Calculated properties

Q: What does r2SCAN+rVV10 give for MoS3 (space group Ama2)?
A: The net magnetic moment is 0.0 μB per atom.

Task: estimate the r²SCAN result for Sb3 Se2 Te7 Y1 (space group C222_1, No. 20).
Answer: formation energy -0.4 eV per atom

Q: What does r²SCAN give for Ba3 Hf3 O13 Si2 (space group P-62m, No. 189)?
A: The density-of-states mass of the electrons is 3.68 mₑ, the density-of-states mass of the holes is 11.74 mₑ, the electrons' least distance to the next band, among the states near their edge is 0.21 eV, the electron mass in the lightest direction is 0.54 mₑ, the electron mass in the heaviest direction is 7.86 mₑ and the distance from the electrons' edge to the other spin's is 0.00 eV.

Q: What does r²SCAN give for the (110) facet of As1 H1 La1 P1 Si1 (space group Pca2_1, No. 29)?
A: The ionization potential is 4.5 eV.

Q: What does r²SCAN give for the Nb-Zn-Ga compound NbZn2Ga (space group Cmcm, No. 63)?
A: The phonon-limited resistivity at 300 K along the best direction in r2SCAN, with any correction for spin-orbit coupling is 17.59 μΩ cm.

Q: What does PET-MAD scaled to r2SCAN, in a cluster expansion on structures that the potential relaxed and DFT didn't give for Cu1 In2 P1 S2 (space group I-4m2, No. 119) (pair: Cu In) (remark: or higher)?
A: The temperature of full disorder by a learned potential's cluster expansion, scaled to DFT is 4000 K.

Task: estimate the HSE result for Pr2Pt2O7 (praseodymium platinum oxide) (space group Fd-3m, No. 227) (remark: 4f levels left out).
Answer: calculated least direct gap 3.06 eV

Q: What does r²SCAN give for Al7 Cu1 H5 Li1 O14 (space group R3m, No. 160)?
A: The largest coupling of a longitudinal thickness vibration is 23.4 %, the largest longitudinal piezoelectric strain coefficient is 28.8 pC/N, the largest longitudinal piezoelectric stress coefficient is 11.71 C/m², the largest transverse coefficient e31,f of a clamped film is 1.67 C/m², the largest longitudinal piezoelectric voltage coefficient is 19.4 mV m/N and the hydrostatic piezoelectric coefficient is 35.9 pC/N.

Task: estimate the Boltzmann equation in r2SCAN+rVV10, with Ge's mass set to 127.6 result for Al2 Ge1 Te1 (space group I-42d, No. 122) (temperature: 300, mass of: Ge, mass: 127.6).
Answer: mean lattice thermal conductivity at 300 K by the Boltzmann equation in r2SCAN, with one element's mass changed 21.23 W/(m K), lattice thermal conductivity in its best direction at 300 K by the Boltzmann equation in r2SCAN, with one element's mass changed 21.75 W/(m K), lattice thermal conductivity in its worst direction at 300 K by the Boltzmann equation in r2SCAN, with one element's mass changed 20.19 W/(m K), ratio of the best direction's lattice thermal conductivity to the worst's at 300 K by the Boltzmann equation in r2SCAN, with one element's mass changed 1.08, mean lattice thermal conductivity with one isotope of each element at 300 K by the Boltzmann equation in r2SCAN, with one element's mass changed 23.08 W/(m K) and mean width of the phonons, as a share of their frequency, at 300 K by the Boltzmann equation in r2SCAN, with one element's mass changed 0.58 %

Task: estimate the the Boltzmann equation for a metal (on r2SCAN's electron-phonon coupling, with PBEsol's spin-orbit correction) result for PaC (space group Fm-3m) (spin-orbit: if heavy).
Answer: phonon-limited resistivity at 300 K 22.86 μΩ cm, phonon-limited resistivity at 300 K along the best direction in r2SCAN, with any correction for spin-orbit coupling 22.86 μΩ cm, ratio of the highest to the lowest resistivity by direction in r2SCAN, with any correction for spin-orbit coupling 1.00, mean free path of electrons at 300 K in r2SCAN, with any correction for spin-orbit coupling 4.1 nm, Drude lifetime of the electrons at 300 K in r2SCAN, with any correction for spin-orbit coupling 7.3 fs and resistivity at 300 K of a square wire 8 nm wide in r2SCAN, with any correction for spin-orbit coupling 31.0 μΩ cm

Task: estimate the Boltzmann equation in r2SCAN result for the Cs-Mg-Bi compound Cs4MgBi2 (space group R-3m, No. 166) (temperature: 300).
Answer: mean lattice thermal conductivity in r2SCAN at 300 K 0.41 W/(m K), lattice thermal conductivity in its worst direction at 300 K by the Boltzmann equation in r2SCAN 0.33 W/(m K), ratio of the best direction's lattice thermal conductivity to the worst's at 300 K by the Boltzmann equation in r2SCAN 1.35, mean width of the phonons, as a share of their frequency, at 300 K by the Boltzmann equation in r2SCAN 5.61 % and share of the lattice thermal conductivity that is tunnelling between modes at 300 K by the Boltzmann equation in r2SCAN 12.73 %

Task: estimate the r2SCAN+rVV10 result for the (10-11) facet of O9 Te3 W1 (space group P31c, No. 159).
Answer: surface energy 0.8 J/m²

Q: What does G₀W₀@r2SCAN give for ThZr3O8 (thorium zirconium oxide) (space group P-42m, No. 111)?
A: The complexity factor of the holes by G0W0 is 2.1, the hole mass by G0W0, in the lightest direction is 1.63 mₑ, the hole mass by G0W0, in the heaviest direction is 2.43 mₑ, the assured complexity factor of the holes by G0W0 is 2.1 and the assured density-of-states mass of the holes by G0W0 is 2.89 mₑ.

Task: estimate the HSE06 with spin-orbit coupling result for Mg2PbAs2 (magnesium lead arsenide) (space group Pnma, No. 62).
Answer: calculated band gap 0.8 eV

Task: estimate the r2SCAN+D4 result for F1 O1 Sb1 (space group P2_1/c, No. 14).
Answer: net magnetic moment 0.0 μB per atom

Q: What does r²SCAN give for the (211) facet of HgBe4Te5 (mercury beryllium telluride) (space group I-4, No. 82) (remark: may be polar)?
A: The surface energy is 0.5 J/m².

Q: What does r²SCAN give for BiBr3 (space group R-3c)?
A: The calculated band gap is 2.1 eV.

Q: What does r²SCAN give for Rh2O3 (space group Ia-3)?
A: The density is 7.72 g/cm³, the energy above competing phases is 138 meV/atom and the cohesive energy is 4.62 eV/atom.
As measured, Rh2O3 (rhombohedral, R-3c) has a density of 8.2 g/cm³.

Q: What does r2SCAN+rVV10 give for ordered GaTe0.5Se0.5 (space group P6_3mc, No. 186)?
A: The bulk modulus is 29 GPa.

Task: estimate the r2SCAN+rVV10 result for Ra7BaPd2Te2 (radium barium palladium telluride) (space group P-3m1, No. 164).
Answer: net magnetic moment 0.0 μB per atom

Task: estimate the r2SCAN+rVV10 result for Li1 Se1 Si1 (space group P-3m1, No. 164).
Answer: formation energy -0.7 eV per atom

Task: estimate the Boltzmann equation in r2SCAN+rVV10 result for ordered Ga0.2Al0.8As (space group P3m1, No. 156) (temperature: 300, grain: 1000).
Answer: mean lattice thermal conductivity at 300 K by the Boltzmann equation in r2SCAN 45.59 W/(m K), lattice thermal conductivity in its worst direction at 300 K by the Boltzmann equation in r2SCAN 29.22 W/(m K), ratio of the best direction's lattice thermal conductivity to the worst's at 300 K by the Boltzmann equation in r2SCAN 1.84, mean width of the phonons, as a share of their frequency, at 300 K by the Boltzmann equation in r2SCAN 0.30 %, share of the lattice thermal conductivity that is tunnelling between modes at 300 K by the Boltzmann equation in r2SCAN 0.17 % and mean lattice thermal conductivity in grains of 1000 nm at 300 K by the Boltzmann equation in r2SCAN 33.40 W/(m K)

Task: estimate the r²SCAN result for the (100) facet of Pd5TlAs (palladium thallium arsenide) (space group P4/mmm, No. 123).
Answer: surface energy 1.3 J/m²

Q: What does r²SCAN give for the (11-2) facet of BaPd5Sb4 (barium palladium antimonide) (space group C2/m, No. 12)?
A: The surface energy is 0.5 J/m².

Q: What does HSE give for Ba1 Mg2 P4 Sr1 Zn2 (space group P2_1/m, No. 11)?
A: The highest vibration at Γ, without the longitudinal shift, in HSE06 is 396 cm⁻¹, the strength of the strongest infrared line in HSE06 is 775 km/mol per formula unit, the strength per volume of all the infrared lines in HSE06 is 23.98 km/mol per Å³, the share of the strongest infrared line in the strength of all, in HSE06 is 15 % and the frequency of the strongest infrared line in HSE06 is 192 cm⁻¹.

Q: What does r²SCAN give for the (121) facet of SnMoO4 (tin molybdenum oxide) (space group Pnna, No. 52)?
A: The surface energy is 0.3 J/m².

Q: What does r2SCAN+D4 give for V2O5 (space group Cc)?
A: The bulk modulus is 38 GPa.
In experiments on V2O5 (Pmmn), the bulk modulus is 50 GPa.

Task: estimate the r²SCAN result for alpha-MoB2.
Answer: spin polarisation of the current, negative for the minority spin 0.00 %, lowest plasma frequency of any direction 8.13 eV, highest plasma frequency of any direction 9.08 eV, resistivity times mean free path 5.1 10⁻¹⁶ Ω m², resistivity times mean free path, along the best axis 4.5 10⁻¹⁶ Ω m² and resistivity times mean free path, along the worst axis 5.5 10⁻¹⁶ Ω m²

Q: What does MPB, on r2SCAN+rVV10 with the gap of HSE06 give for ordered AlAs0.2P0.8 (space group Cmc2_1, No. 36)?
A: The shortest wavelength at which a waveguide's dispersion is anomalous is 633 nm.

Q: What does r²SCAN give for the La-Cu-Zn compound LaCu9Zn4 (space group I4/mcm, No. 140)?
A: The net magnetic moment is 0.0 μB per atom.

Task: estimate the r²SCAN result for Sc6ZrN7 (scandium zirconium nitride) (space group I4/mmm, No. 139).
Answer: net magnetic moment 0.0 μB per atom

Task: estimate the r²SCAN result for the (310) surface of CoNiSi (space group C2/m).
Answer: work function 4.8 eV